Calculated properties

Formula; System; Theory; Remark; Energy relative to the polar orthorhombic Pca2_1 phase [meV per formula unit]
La,P co-doped antipolar orthorhombic Pbca HfO2 with 6.25% La and 6.25% P on the cation sites; fully relaxed Hf28La2P2O64 supercell, one special quasi-random structure; HSE06 on r2SCAN+rVV10 geometries; "not checked against measurements; the polar phase is strongly distorted"; 17.5
Ag:Hf0.5Zr0.5O2 in the antipolar Pbca phase, 6.25 cation% Ag, with compensating V_O on 4.69% of O sites; fully relaxed Hf15Zr15Ag2O61 supercell, one special quasi-random structure; DFT (LDA); not checked against measurements; -8.7
Ho-doped m-ZrO2 (P21/c), 18.8 cat% Ho, with 4.69% compensating O vacancies; fully relaxed Zr26Ho6O61 supercell, one special quasi-random structure; HSE06 on r2SCAN+rVV10 geometries; "not checked against measurements; the polar phase is strongly distorted; a more distorted form of the stress-free polar phase is lower"; -36.7
Si/Sn co-substituted HfO2 (monoclinic, P21/c) with cation fractions of 6.25% and 6.25%, respectively; fully relaxed Hf28Si2Sn2O64 supercell, one special quasi-random structure; r2SCAN+rVV10; "not checked against measurements; the polar phase is strongly distorted"; -29.3
tetragonal polymorph of ZrO2 (P42/nmc) with 3.12% of its cation sites taken by Y and 3.12% by V; fully relaxed Zr30YVO64 supercell, one special quasi-random structure; r2SCAN+rVV10; this method missed its lab check; -6.4
non-polar orthorhombic (Pbcn) ZrO2 with Se on 6.25% of the anion sites; stress-free, Zr32O60Se4 cell; DFT (r2SCAN); not checked against measurements; 11.9
monoclinic P21/c phase of HfO2 with 12.5% of its cations replaced by Y, one adjacent cation plane after another along the c axis of the polar phase, and 3.12% of its O atoms removed for charge neutrality; Hf28Y4O62 cell at its equilibrium lattice parameters; r2SCAN+rVV10; "not checked against measurements; a more distorted form of the stress-free polar phase is lower"; -22.6
antipolar Pbca Hf0.5Zr0.5O2 co-doped with 6.25% Sc on the cation sublattice and 3.12% H on the anion sublattice; fully relaxed Hf15Zr15Sc2O62H2 supercell, one special quasi-random structure; DFT (LDA); not checked against measurements; -11.6
tetragonal polymorph of Hf0.5Zr0.5O2 (P42/nmc) with 6.25% of its cation sites taken by Ba and 12.5% by Nb; fully relaxed Hf13Zr13Nb4Ba2O64 supercell, one special quasi-random structure; r2SCAN+rVV10; "this method missed its lab check; the tetragonal cell is distorted, and is tetragonal only on average"; 4.7
lanthanum and vanadium co-doped o-HfO2 (Pbcn), dopant contents 6.25% La and 6.25% V of cation sites; fully relaxed Hf28La2V2O64 supercell, one special quasi-random structure; DFT (r2SCAN); not checked against measurements; -5.6
Al-doped m-Hf0.25Zr0.75O2 (P21/c), 6.25 cat% Al, with 1.56% compensating O vacancies; fully relaxed Zr23Hf7Al2O63 supercell, one special quasi-random structure; DFT (r2SCAN); not checked against measurements; -47.1
antipolar orthorhombic (Pbca) HfO2 with Se on 1.56% of the anion sites; Hf32O63Se cell at its equilibrium lattice parameters; HSE06 on r2SCAN+rVV10 geometries; not checked against measurements; -15.6
tetragonal polymorph of ZrO2 (P42/nmc) with 3.12% of its cation sites taken by Ge and 3.12% by Sn; fully relaxed Zr30GeSnO64 supercell, one special quasi-random structure; DFT-PBEsol; the same calculation in r2SCAN+rVV10 missed its lab check; 0.1
Ba/Mo co-substituted ZrO2 (monoclinic, P21/c) with cation fractions of 3.12% and 3.12%, respectively; fully relaxed Zr30BaMoO64 supercell, one special quasi-random structure; r2SCAN+rVV10; not checked against measurements; -22.5
Ca:Hf0.75Zr0.25O2 in the antipolar Pbca phase, 6.25 cation% Ca, with compensating V_O on 3.12% of O sites; fully relaxed Hf23Zr7Ca2O62 supercell, one special quasi-random structure; DFT (LDA); not checked against measurements; -20.9
P42/nmc tetragonal polymorph of HfO2 with 1.56% of the anion sites substituted by N and 1.56% by H; Hf32O62NH cell at its equilibrium lattice parameters; DFT (LDA); the same calculation in r2SCAN+rVV10 missed its lab check; 65.0